gas-phase reaction AlBr3 + HF → AlFBr2 + HBr / CCSD(T)//PBE0-D3(BJ) / 298 K reaction enthalpy -25.1 kJ/mol
the gas-phase ligand exchange Al(CH3)2Cl + AlH(CH3)2 → AlH(CH3)Cl + Al(CH3)3 / r²SCAN-D4//ωB97X-D3(BJ) (remark: not checked against measurements) / ΔH_r(T = 298 K) 4.7 kJ/mol
the gas-phase oxygen transfer Ir(acac)(CO)2 + N2O → IrO(acac)(CO)2 + N2, acac: acetylacetonate / r²SCAN-D4//ωB97X-D3(BJ) (remark: the same calculation in ωB97M-V missed its lab check on transition metals' reaction enthalpies) / ΔH_r(T = 298 K) 35.6 kJ/mol
AlF₂ + SiCl₃F abstraction channel of the gas-phase AlF₃ + SiCl₃ reaction / PBE0-D3(BJ)//ωB97X-D3(BJ) / ΔH_r(T = 298 K) 1.6 kJ/mol
the gas-phase reaction CH3CH(CH3)NCHCH3 → CH3CHCH2 + CH3CHNH / ωB97M(2)//PBE0-D3(BJ) (remark: not checked against measurements) / ΔH_r(T = 298 K) 94.1 kJ/mol
gas-phase reaction Pb(OMe)2 → PbH(OMe) + HCHO / PBE0-D3(BJ) (remark: not checked against measurements) / 298 K reaction enthalpy 152.9 kJ/mol / reaction entropy at 298 K and 1 bar 146 J/(mol K)
gas-phase reaction Zr(NHtBu)(NMe2)3 → Zr(NH2)(NMe2)3 + Me2C=CH2 / CCSD(T)//PBE0-D3(BJ) (remark: not checked against measurements) / 298 K reaction enthalpy 72.4 kJ/mol
gas-phase reaction AlBrCl2 → AlBrCl + Cl / RPBE//PBE0-D3(BJ) (remark: not checked against measurements) / ΔH_r(T = 298 K) 435.8 kJ/mol
gas-phase oxidative addition IrCp(CO) + CH4 → IrH(CH3)Cp(CO) / PBE0-D3(BJ)//ωB97X-D3(BJ) (remark: the same calculation in ωB97M-V missed its lab check on transition metals' reaction enthalpies; strong spin-orbit coupling is left out) / ΔH_r(T = 298 K) -158.0 kJ/mol
gas-phase conversion of Nb(CH₃)₃Cl₂ to Nb(SiH₃)(CH₃)₂Cl₂ via silylation by SiH₄ with release of CH₄ / PBE0-D3(BJ)//ωB97X-D3(BJ) (remark: not checked against measurements) / ΔH_r(T = 298 K) -25.1 kJ/mol
gas-phase reaction CH3CH(CH3)NC(CH3)NC(CH3)CH3 → CH3C(CH3)NC(CH3)N + CH3CHCH3 / RPBE//PBE0-D3(BJ) (remark: not checked against measurements) / ΔH_r(T = 298 K) 255.3 kJ/mol
gas-phase reaction PH2(tBu) + H2O → PH2(OH) + isobutane / PBE0-D3(BJ) (remark: not checked against measurements) / 298 K reaction enthalpy -2.2 kJ/mol / reaction entropy at 298 K and 1 bar 14 J/(mol K)
gas-phase reaction Al(CH3CH(CH3)O)(C2H5)2 → Al(C2H5)2(CH3) + CH3CHO / r²SCAN+rVV10//PBE0-D3(BJ) (remark: not checked against measurements) / ΔH_r(T = 298 K) 181.9 kJ/mol
gas-phase reaction SiH3(NEtMe) → SiH2 + HNEtMe / ωB97M(2)//PBE0-D3(BJ) (remark: not checked against measurements) / 298 K reaction enthalpy 271.2 kJ/mol
the gas-phase ligand exchange WF6 + BH3 → WHF5 + BH2F / PW6B95-D3(BJ)//ωB97X-D3(BJ) (remark: not checked against measurements) / ΔH_r(T = 298 K) 17.6 kJ/mol
gas-phase ligand-exchange reaction CoCl₂ + Al(CH₃)₃ → Co(CH₃)Cl + Al(CH₃)₂Cl / ωB97M-V//ωB97X-D3(BJ) (remark: not checked against measurements) / ΔH_r(T = 298 K) -5.2 kJ/mol / free enthalpy of reaction Δ_rG at 100 °C and 1 bar -11.0 kJ/mol / free enthalpy of reaction Δ_rG at 200 °C and 1 bar -12.9 kJ/mol / free enthalpy of reaction Δ_rG at 300 °C and 1 bar -14.9 kJ/mol / free enthalpy of reaction Δ_rG at 400 °C and 1 bar -16.9 kJ/mol
gas-phase reaction ZrMe4 + HF → ZrMe3F + CH4 / CCSD(T)//PBE0-D3(BJ) (remark: not checked against measurements) / 298 K reaction enthalpy -233.5 kJ/mol
gas-phase reaction of Mo(CO)₅ with SiH₂Cl₂ giving the oxidative-addition product Mo(SiH₂Cl)Cl(CO)₅ / PBE0-D3(BJ)//ωB97X-D3(BJ) (remark: the same calculation in ωB97M-V missed its lab check on transition metals' reaction enthalpies) / ΔH_r(T = 298 K) -2.0 kJ/mol
gas-phase reaction GeBr4 + HF → GeFBr3 + HBr / ωB97M(2)//PBE0-D3(BJ) / 298 K reaction enthalpy 14.9 kJ/mol
the gas-phase reaction SiH3CH2CHCH2 → CH2CCH2 + SiH4 / RPBE//PBE0-D3(BJ) (remark: not checked against measurements) / ΔH_r(T = 298 K) 123.2 kJ/mol
gas-phase reaction W(NMe2)6 + NH3 → W(NH2)(NMe2)5 + HNMe2 / ωB97M(2)//PBE0-D3(BJ) (remark: not checked against measurements) / 298 K reaction enthalpy 24.7 kJ/mol
the gas-phase protolysis Rh(acac)3 + HI → Rh(acac)2I + Hacac, Hacac: acetylacetone (enol), acac: acetylacetonate / PBE0-D3(BJ)//ωB97X-D3(BJ) (remark: the same calculation in ωB97M-V missed its lab check on transition metals' reaction enthalpies) / ΔH_r(T = 298 K) 17.5 kJ/mol
gas-phase reaction SiH3(NEt2) → SiH(NEt2) + H2 / ωB97M(2)//PBE0-D3(BJ) / 298 K reaction enthalpy 145.7 kJ/mol
gas-phase reaction C2H4 → C2H2 + H2 / r²SCAN+rVV10//PBE0-D3(BJ) (remark: not checked against measurements) / ΔH_r(T = 298 K) 192.8 kJ/mol